| crystal | space group | system | functional | remark | calculated energy gap [eV] | measured |
|---|---|---|---|---|---|---|
| BC3W3 | No. 44 | - | r²SCAN+SOC | - | 0.00 | - |
| C7H16F3NO3S | P-1 | at 0.5 GPa | rVV10 | doubtful: the cell isn't fully relaxed | 5.95 | - |
| ZnSe | P63mc | on the lattice of ZnS | PBEsol+D3 | - | 2.07 | unstrained ZnSe (phase not stated): band gap 2.83 eV (10 K) |
| As3BiRu2 | No. 6 | - | HSE12 | - | 0.63 | - |
| O9Si4Sn | No. 5 | at 6 GPa | MGGAC | - | 3.42 | - |
| C10H24Cu2N4O8 | P-1 | at 8 GPa | PBEsol+DMFT | not the ground state | 1.42 | - |
| S2Ta | No. 166 | +0.75% shear strain between [11-20] and [0001] | rev-vdW-DF2 | - | 0.00 | - |
| AlBiO3 | No. 54 | - | DD-r²SCANH | - | 4.32 | - |